{"formula": "tetragonal AlPt6Mg", "sg": "#123", "xc": "DFT (r2SCAN)", "states at the Fermi level per eV per atom of its element (Pt 5d)": 0.81, "states at the Fermi level per eV per atom of its element (Al 3p)": 0.11}
{"formula": "monoclinic GaIr2Ca8", "sg": "#12", "xc": "DFT (r2SCAN)", "states at Fermi level with spin-orbit coupling [per eV per atom]": 0.80}
{"formula": "monoclinic Pm2Pr3CeN6", "sg": "#12", "xc": "DFT (r2SCAN)", "nearest neighbours (Ce–N) [Å]": 2.48, "nearest neighbours (Pm–N) [Å]": 2.56, "nearest neighbours (Pr–N) [Å]": 2.58}
{"formula": "orthorhombic IrMg5Y", "sg": "#63", "xc": "DFT (r2SCAN)", "interband ε2 (0.5 eV)": 112, "interband ε2 (0.75 eV)": 78, "interband ε2 (1 eV)": 50, "interband ε2 (1.25 eV)": 37, "interband ε2 (1.5 eV)": 24, "interband ε2 (2 eV)": 15}